Simulation summary

Sr3CdPdO6 in R-3c / DFT (r2SCAN) / mean atomic volume: 14.1 Å3/atom